Simulation summary

At the r²SCAN level, LuPb2 (I4/mmm) shows an energy width ΔE of the hyperbolic window of 0.00 eV and a mean imaginary part of the interband dielectric function from 800 to 2500 nm of 30. At the r²SCAN level, CaMg11Pd (C2/m) shows an energy width ΔE of the hyperbolic window of 0.00 eV and a mean imaginary part of the interband dielectric function from 800 to 2500 nm of 48. At the r²SCAN level, TaNb12Pt3 (Pmmm) shows an energy width ΔE of the hyperbolic window of 0.00 eV and a mean imaginary part of the interband dielectric function from 800 to 2500 nm of 71. At the r²SCAN level, TmPdZn (Pnma) shows an energy width ΔE of the hyperbolic window of 0.00 eV and a mean imaginary part of the interband dielectric function from 800 to 2500 nm of 39. At the r²SCAN level, Y5Rh2Ge (I4/mcm) shows an energy width ΔE of the hyperbolic window of 0.00 eV and a mean imaginary part of the interband dielectric function from 800 to 2500 nm of 34. At the r²SCAN level, Ca2Au3Ga4Al (P-4m2) shows an energy width ΔE of the hyperbolic window of 0.00 eV and a mean imaginary part of the interband dielectric function from 800 to 2500 nm of 30. According to r²SCAN, ScTa2C2 (C2/c) has an energy width ΔE of the hyperbolic window of 0.00 eV and a mean imaginary part of the interband dielectric function from 800 to 2500 nm of 35. At the r²SCAN level, ZrCu4Al8 (I4/mmm) shows an energy width ΔE of the hyperbolic window of 0.00 eV and a mean imaginary part of the interband dielectric function from 800 to 2500 nm of 57. According to r²SCAN, Y4SnGeN2 (P-6m2) has an energy width ΔE of the hyperbolic window of 0.00 eV and a mean imaginary part of the interband dielectric function from 800 to 2500 nm of 26. At the r²SCAN level, Sc2Co3Zn (P63/mmc) shows an energy width ΔE of the hyperbolic window of 0.00 eV and a mean imaginary part of the interband dielectric function from 800 to 2500 nm of 38. At the r²SCAN level, Ba2Mg12In5 (R-3m) shows an energy width ΔE of the hyperbolic window of 0.00 eV and a mean imaginary part of the interband dielectric function from 800 to 2500 nm of 69. According to r²SCAN, Mg2InN (P63/mmc) has an energy width ΔE of the hyperbolic window of 1.90 eV and a mean imaginary part of the interband dielectric function from 800 to 2500 nm of 28. According to r²SCAN, VW (Cmmm) has an energy width ΔE of the hyperbolic window of 0.00 eV and a mean imaginary part of the interband dielectric function from 800 to 2500 nm of 27. According to r²SCAN, V6Au (R-3) has an energy width ΔE of the hyperbolic window of 0.00 eV and a mean imaginary part of the interband dielectric function from 800 to 2500 nm of 68. At the r²SCAN level, Y4ScAl5 (P4/mmm) shows an energy width ΔE of the hyperbolic window of 0.00 eV and a mean imaginary part of the interband dielectric function from 800 to 2500 nm of 23. At the r2SCAN+rVV10 level, La4PCl5 (C2/m) shows an energy width ΔE of the hyperbolic window of 0.67 eV and a mean imaginary part of the interband dielectric function from 800 to 2500 nm of 9.0.